DFT results

Task: estimate the PBEsol result for the (010) surface of Ge2Sb2Te5 [Cm] (6.0 Å film).
Answer: electron affinity 3.87 eV

Task: estimate the revPBE+D3(BJ) result for the (11-20) surface of MgZnSSe [P3m1] (8.1 Å film).
Answer: electron affinity 3.37 eV

Q: What does r²SCAN give for PbSiGe2(11-20) surface [P3m1] (4.2 Å film)?
A: The electron affinity is 4.52 eV.

Q: What does r²SCAN give for the (11-20) surface of InBNSb [P3m1] (3.6 Å film)?
A: The electron affinity is 3.64 eV.

Q: What does PBEsol+D3(BJ) give for a sheet of H2CdO2 [P-3m1] (1 layer)?
A: The electron affinity is 1.92 eV.

Q: What does PBE give for the (010) surface of KSb [P21/c] (7.1 Å film)?
A: The electron affinity is 2.92 eV.

Q: What does PBE give for a neutral Cl-on-Sn antisite defect in a sheet of CdSnCl6 (32-atom cell)?
A: The electron affinity is 7.36 eV.

Task: estimate the optB86b-vdW result for K4HfCS6(010) surface [Imm2] (17.0 Å film).
Answer: electron affinity 2.97 eV

Task: estimate the LDA result for a two-dimensional (2D) nanosheet of silicon carbide [P-6m2] (3 layers).
Answer: electron affinity 3.77 eV
In the lab, SiC (phase not stated) shows an electron affinity of 4 eV.

Q: What does PBE+rVV10L give for a two-dimensional (2D) nanosheet of SnSSe [Cm] (1 layer) (remark: doubtful)?
A: The electron affinity is 5.27 eV.

Q: What does LDA give for a sheet of InGaS2 [P63mc] (2 layers) (remark: doubtful)?
A: The electron affinity is 4.28 eV.

Q: What does PBE give for CsInI2(10-10) surface [P-3m1] (17.9 Å film)?
A: The electron affinity is 2.70 eV.

Q: What does HSE06@PBE give for the (110) surface of B2 KCl [Pm-3m] (16.3 Å film)?
A: The electron affinity is 1.10 eV.
Experiment gives KCl (Fm-3m) an electron affinity of 0.4 eV.

Task: estimate the PBE result for Al2PAs(100) surface [P-4m2] (17.9 Å film).
Answer: electron affinity 4.44 eV

Q: What does PBE give for CdMgSSe(11-20) surface [R3m] (8.4 Å film)?
A: The electron affinity is 4.01 eV.

Q: What does LDA give for a two-dimensional (2D) nanosheet of BiInI2Br4 [P1] (3 layers)?
A: The electron affinity is 4.63 eV.

Task: estimate the r²SCAN result for SiGe(10-10) surface [P63mc] (13.6 Å film, hydrogen-capped).
Answer: electron affinity 3.64 eV

Q: What does PBE give for B6N3As2P(10-10) surface [P31m] (8.9 Å film)?
A: The electron affinity is 4.14 eV.

Task: estimate the PBE+D3(BJ) result for a sheet of α-MgCl2 [R-3m] (2 layers).
Answer: electron affinity 2.29 eV

Q: What does LDA give for MgZnO2(010) surface [Pmc21] (5.7 Å film)?
A: The electron affinity is 4.52 eV.

Q: What does PBEsol give for matlockite-type SrFBr(100) surface [P4/nmm] (6.3 Å film)?
A: The electron affinity is 1.64 eV.

Task: estimate the PBE result for a two-dimensional (2D) nanosheet of WMoS4.
Answer: electron affinity 4.15 eV

Task: estimate the LDA result for In2GaP3(100) surface [I-4m2] (4.0 Å film).
Answer: electron affinity 4.11 eV

Task: estimate the LDA result for the (010) surface of Hg3Zn2SeTe4 [Cm] (4.5 Å film).
Answer: electron affinity 3.80 eV